DFT results

HSE gives PtF6 in Pnma a largest magnitude of the magnetisation integrated over one Pt-centred atomic sphere of 0.74 μB and a largest magnitude of the magnetisation integrated over one F-centred atomic sphere of 0.16 μB.

HSE predicts that CsTl₂Cu₂F₇ in Immm, no. 71 has a largest magnitude of the magnetisation integrated over one Cu-centred atomic sphere of 0.81 μB.

HSE predicts that Tl₅Cd₂Cl₁₂ in C2/m, no. 12 has a largest magnitude of the magnetisation integrated over one Tl-centred atomic sphere of 0.16 μB.

HSE predicts that Ce₅Ta₂O₁₂ in C2/m, no. 12 has a largest magnitude of the magnetisation integrated over one Ce-centred atomic sphere of 0.96 μB and a largest magnitude of the magnetisation integrated over one Ta-centred atomic sphere of 0.17 μB.

HSE predicts that Y₂MgVO₆ in P2₁/c, no. 14 has a largest magnitude of the magnetisation integrated over one V-centred atomic sphere of 0.77 μB.

HSE predicts that TiMoF₆ in C2/m, no. 12 has a largest magnitude of the magnetisation integrated over one Mo-centred atomic sphere of 1.74 μB and a largest magnitude of the magnetisation integrated over one Ti-centred atomic sphere of 0.71 μB.

HSE predicts that SrF3 in P21/m has a largest magnitude of the magnetisation integrated over one F-centred atomic sphere of 0.49 μB.

HSE predicts that Hg₂MnF₈ in C2/m, no. 12 has a largest magnitude of the magnetisation integrated over one Mn-centred atomic sphere of 2.53 μB.

HSE predicts that Li₂VO(SO₄)₂ in I4cm, no. 108 has a largest magnitude of the magnetisation integrated over one V-centred atomic sphere of 0.72 μB and a largest magnitude of the magnetisation integrated over one O-centred atomic sphere of 0.12 μB.

HSE gives C40H24F4N2O8Ru2 in P-1 a largest magnitude of the magnetisation integrated over one Ru-centred atomic sphere of 0.74 μB.

HSE predicts that KMnF₆ in P1̄, no. 2 has a largest magnitude of the magnetisation integrated over one Mn-centred atomic sphere of 1.80 μB.

HSE gives Pa₃SiN₆ in Cmc2₁, no. 36 a largest magnitude of the magnetisation integrated over one Pa-centred atomic sphere of 0.30 μB.

HSE predicts that Ac4Cu3GaO12 in Im-3m has a largest magnitude of the magnetisation integrated over one Cu-centred atomic sphere of 1.00 μB and a largest magnitude of the magnetisation integrated over one O-centred atomic sphere of 0.12 μB.

HSE predicts that SrCoCmO₄ in I4mm, no. 107 has a largest site-projected moment magnitude in the curium atomic spheres of 6.44 μB.

HSE predicts that Sr₄Mn₃O₈Cl₂ in I4/mmm, no. 139 has a largest magnitude of the magnetisation integrated over one Mn-centred atomic sphere of 3.22 μB.

HSE predicts that CsV₂WO₈ in P3̄m1, no. 164 has a largest magnitude of the magnetisation integrated over one W-centred atomic sphere of 0.27 μB and a largest magnitude of the magnetisation integrated over one V-centred atomic sphere of 0.20 μB.